Computed values

At the rev-vdW-DF2//r2SCAN+rVV10 level, the reaction BH2* → BH* + H* (decomposition of an adsorbed fragment; the group's H moves to a surface Si atom that is two bonds from its site) at two neighbouring atoms of a step's edge (Si-BH2 and bare Si) on otherwise H-covered 4H-SiC(000-1) with bilayer steps (2.62 nm² cell) (remark: not checked against measurements) shows an energy of the products relative to the reactants of 0.58 eV. According to r2SCAN, a free-standing (11-20) slab, 3.06 nm thick, of WC (P-6m2) (21 atomic layers, 300 K, current along [0001], by projection on atomic spheres) (remark: magnetic here, unlike the bulk, perhaps spuriously; functionals differ widely on its moments) has a ballistic conductance projected onto layer 1 from the top (W + C), normalized to the total of 13.8 %, a ballistic conductance projected onto layer 2 from the top (W + C), normalized to the total of 7.9 %, a ballistic conductance projected onto layer 3 from the top (W + C), normalized to the total of 6.0 %, a ballistic conductance projected onto layer 4 from the top (W + C), normalized to the total of 3.1 %, a ballistic conductance projected onto layer 5 from the top (W + C), normalized to the total of 2.9 % and a ballistic conductance projected onto layer 6 from the top (W + C), normalized to the total of 2.7 %. At the r2SCAN+rVV10 level, the band of the bend of OH bonded to Si (one mode per cell) at the reacting site after the step Hf-O-H* + Zr(NMe2)4 → Hf-O-Zr(NMe2)3* + HNMe2 (earlier: HfCl4 binds at O-H and loses Cl as HCl, then H2O replaces the grafted group's Cl with OH, releasing HCl (three times)) on α-cristobalite SiO2(101) slab bearing 4.9 single silanols (≡Si-OH) per square nanometer of surface (1.6 nm² cell) (remark: not checked against measurements; the product may have lower forms) shows an infrared band strength per cell for out-of-plane polarisation of 8.2 km/mol. At the r2SCAN level, a Ga atom (bonded to 4 O; to 5 O without the defect; 2.67 Å from the defect) at interstitial H (charge -1; as a hydroxyl; nearest metals Ga at 2.4 Å, In at 2.5 Å, Ga at 2.7 Å, Zn at 2.7 Å and In at 2.7 Å) in amorphous In-Ga-Zn-O (In:Ga:Zn = 2:1:1) (remark: such values missed their lab check; a learned potential made the glass; metals trap two of the electrons, and in HSE06 such forms are almost never as stable as charge +1; includes a lasting rearrangement of the glass) shows a ⁷¹Ga quadrupolar coupling constant C_Q of 10.1 MHz and an EFG tensor asymmetry of 0.32.